* L12 ScAl3 (Pm-3m): PET-OMat-S (machine-learned potential) frequency of the lowest Γ-point optical mode (negative values denote imaginary frequencies) 227.3 cm^-1